First-principles data

r2SCAN on HSE06 geometries predicts that a calcium atom occupying a hafnium lattice site neighboring a tungsten atom occupying a hafnium lattice site in monoclinic hafnia (charge -2, spin 1, about C1 symmetry, nucleus: W with 7 O at 1.97 to 2.21 Å, part of the defect and with the most spin) has a spin-up minus spin-down electron count in the atom's Voronoi cell of 1.445 electrons. r2SCAN on HSE06 geometries predicts that a copper atom occupying a silicon lattice site in beta-silicon carbide (3C polytype, charge +1, spin 1, about C3v symmetry, nucleus: Si with 4 C at 1.87 to 1.90 Å, 3.13 Å from the atom with the most spin, mean of 3 alike) has a spin-up minus spin-down electron count in the atom's Voronoi cell of 0.005 electrons.